{"compound": "BiSbTe₃", "space_group": "P2/m", "system": "W(Sb), atomically ordered alloy", "method": "r²SCAN+rVV10", "remark": "this charge state isn't settled", "shortest W–Te bond length, q = +2 [Å]": 2.72, "off-center distance of the W dopant, charge state +2 [Å]": 0.10}